We ran PBEsol on the scandium aluminum nitride Sc4Al3N7 (space group Immm, orthorhombic) (-1.2% biaxial strain in the (001) plane) and found that its mean atomic volume is 9.8 A^3/atom.